TiV5CrMo intermetallic (Immm, #71) was studied in HSE, where its computed band gap equals 0.00 eV.

Within HSE, TiVMoCo intermetallic (F-43m, #216) is found to have a computed band gap of 0.00 eV.

The (100) face of BaMgAu2Ga intermetallic (I-4m2, #119) (6.6 Å thick layer) was studied in GGA-PBEsol, where its computed band gap equals 0.00 eV.

Within HSE, the (100) surface of ScAgSe2 (P212121) (4.0 Å film) is found to have a computed band gap of 2.73 eV.